DFT results

rhombohedral FeRuMg$_{2}$O$_{6}$ [R3, rhombohedral], neutral Li$_{i}$, 40-atom cell / PBEsol (remark: doubtful) / calculated HOMO-LUMO energy gap ΔE$_{HL}$: 0.000 eV
triclinic Al$_{2}$HgSeTe$_{3}$ [P1, triclinic], neutral v$_{Al}$ (site 1 of 2), 35-atom cell / revTPSS / calculated HOMO-LUMO energy gap ΔE$_{HL}$: 0.264 eV
orthorhombic Ga$_{3}$NAs$_{2}$ [Pmm2, orthorhombic] / HSE06 / calculated HOMO-LUMO energy gap ΔE$_{HL}$: 0.000 eV
CdFe2O4 [I41/amd], neutral F interstitial, 28-atom cell / LDA (remark: doubtful: the moment doesn't fit the electron count, so bands are partly filled on this k-mesh) / calculated HOMO-LUMO energy gap ΔE$_{HL}$: 0.000 eV
HfZrSe3Te [Pm] / SCAN+rVV10 / calculated HOMO-LUMO energy gap ΔE$_{HL}$: 0.000 eV
trigonal ordered InP$_{0.5}$Sb$_{0.5}$ [P3m1, trigonal], neutral v$_{Sb}$ (site 2 of 3), 36-atom cell / PBEsol / calculated HOMO-LUMO energy gap ΔE$_{HL}$: 0.000 eV
tetragonal Al$_{2}$Ru [I4/mmm, tetragonal], Pt$_{Al}$, 1 in 18 / HSE06 / calculated HOMO-LUMO energy gap ΔE$_{HL}$: 0.000 eV
triclinic VTiMnSe$_{4}$ [P1, triclinic], Ru$_{Ti}$, 1 in 4 / LDA / calculated HOMO-LUMO energy gap ΔE$_{HL}$: 0.121 eV